DFT results

compound & symmetry & system & theory & remark & result & expt. \\
\hline
trigonal ThOsI & P-3m1 & - & PBEsol & - & density 9.82 g/cm³; states at Fermi level 0.87 per eV per atom & - \\
orthorhombic CsTaWO6 & Ima2 & spin-paired calculation & r2SCAN & - & formation energy -2.73 eV per atom & - \\
orthorhombic ordered Cs0.5Li0.5O & Cmcm & - & r2SCAN & - & net magnetic moment 0.00 μB per atom & - \\
orthorhombic MgSbAs & I212121 & - & HSE06 & - & net magnetic moment 0.00 μB per atom & - \\
trigonal SrAlSiH & P3m1 & - & strained cells' stresses (r2SCAN) & - & longitudinal modulus, as AMSET was given it 115 GPa & - \\
hexagonal YTaB4 & P6/mmm & - & r2SCAN & - & width of the hyperbolic range of photon energy 0.00 eV; chroma C* 3; lightness L* 77; redness a* 1; yellowness b* 3; least plasma energy over polarisations 3.68 eV & - \\
tetragonal Zr3Ga & I-4 & species: O2 & r2SCAN & - & energy given off on taking up O2 12.22 eV per molecule; mass that the first step takes up as O2 0.9 % & - \\
tetragonal LiMnN & P4/nmm & - & r2SCAN & - & formation energy -0.54 eV per atom & - \\
CsLiCdS2 & P3m1 & - & r2SCAN & - & net magnetic moment 0.00 μB per atom & - \\
orthorhombic BaCaPt & Pnma & - & LDA & - & density 7.36 g/cm³; states at Fermi level 0.31 per eV per atom & - \\
cubic Sc3CSb & Pm-3m & - & r2SCAN & - & density 4.84 g/cm³; states at Fermi level 0.587 per eV per atom & - \\
rhombohedral NaYS2 & R-3m & - & HSE06 & - & calculated least direct gap 4.18 eV & - \\
monoclinic ordered Mg0.5Hg0.5P2 & Pc & - & r2SCAN+rVV10 & - & formation energy -0.23 eV per atom & - \\
Rb2CuTaS4 & Fddd & - & r2SCAN & - & electronic permittivity by r2SCAN 3.95 & - \\
LuIn8P9S36 & I-4 & - & HSE06 & - & calculated band gap 3.10 eV & - \\
tetragonal LiNi2P2 & I4/mmm & - & derived from r2SCAN and from harmonic phonons (PBEsol) & - & harmonic heat capacity per volume at 298 K by PBEsol 2.84 MJ/(m³·K) & - \\
tetragonal K2MgCl4 & I4/mmm & - & r2SCAN & - & electronic permittivity by r2SCAN 2.44 & - \\
monoclinic KGeClF2 & P21/m & - & r2SCAN & - & density 2.76 g/cm³; energy above competing phases 52 meV/atom; cohesive energy 3.80 eV/atom & - \\
triclinic HgSeO2F & P-1 & - & HSE06 & - & calculated band gap 4.45 eV & - \\
tetragonal LiMgGaSn & P4mm & - & r2SCAN & - & calculated band gap 0.00 eV & - \\
trigonal Ba15Be4O12Te7 & P-3m1 & - & r2SCAN & - & volume 30.8 Å³ per atom & - \\
3R-MoTe2 & R3m & - & r2SCAN+D4 & - & density-of-states mass of the electrons 2.75 mₑ; electrons' least distance to the next band, among the states near their edge 0.57 eV; electron mass in the lightest direction 0.65 mₑ; electron mass in the heaviest direction 0.86 mₑ; electrons' distance to the next band at their edge 0.71 eV; density-of-states mass of the holes 1.43 mₑ & - \\
PdPtAl2 & Fm-3m & - & r2SCAN, for the best-conducting or the mean polarisation & above a zero of ε1 at 2.38 eV that is too damped to count & energy of the lowest plasmon for the best-conducting or the mean polarisation 19.27 eV & - \\
alpha-HgCrO4 & - & - & r2SCAN+rVV10 & - & volume 13.8 Å³ per atom & - \\
orthorhombic RuRhSb2 & Pmc21 & - & r2SCAN & - & volume 18.5 Å³ per atom & - \\
Pb2InTaO6 & R3 & temperature: 300, bands: hse06, carriers: holes, doping: 19 & r2SCAN's bands fitted to HSE06's (with spin-orbit coupling) & - & band gap of the bands used, in HSE06 with spin-orbit coupling 3.79 eV & - \\
NaCaInAs2 & Cmc21 & - & HSE06 & - & volume 24.4 Å³ per atom & - \\
tetragonal LaIrAs & I41md & - & anisotropic Eliashberg theory in PBEsol & - & superconducting temperature by anisotropic Eliashberg theory 4.7 K & superconducting temperature 3.1 K \\
BePdS2 & P-4m2 & - & HSE06 & - & calculated least direct gap 1.43 eV & - \\
Ca2TlGa & Fm-3m & - & linear response in PBEsol & - & electron-phonon coupling λ 0.52 & - \\
Ir5Zn2B2As & P4/mbm & - & a learned potential, quasi-harmonic to first order, on a structure that the potential relaxed and DFT didn't & - & mean linear thermal expansion at 300 K by a learned potential 9.6 10⁻⁶/K; mean linear thermal expansion from 300 to 1000 K by a learned potential 10.2 10⁻⁶/K; mean Grüneisen parameter at 300 K by a learned potential 2.46; thermal pressure coefficient at 300 K by a learned potential 7.11 MPa/K; thermal expansion along a at 300 K by a learned potential 7.3 10⁻⁶/K; thermal expansion along b at 300 K by a learned potential 7.3 10⁻⁶/K & - \\
hexagonal Ag3Sn2Sb & P63/mmc & - & r2SCAN & - & formation energy 0.10 eV per atom & - \\